compound	case	functional	remark	result
Pd_3 cluster adsorbed on Al(111)	lowest-energy geometry found, no chemical reaction with the support	RPBE	the same calculation in r2SCAN+rVV10 missed its lab check; this method wrongly makes the bulk metal magnetic	energy per atom relative to the bulk metal -0.68 eV
a 4-atom Cu cluster on bare IrO2(110)	lowest form found, unreacted with the surface	RPBE	the same calculation in r2SCAN+rVV10 missed its lab check; the thin slab distorts	energy per atom relative to the bulk metal 0.29 eV; average energy per atom needed to remove all atoms of the cluster from the surface to vacuum as free atoms 2.75 eV; reaction energy for dissociation into adsorbed fragments of 2 and 2 atoms 0.18 eV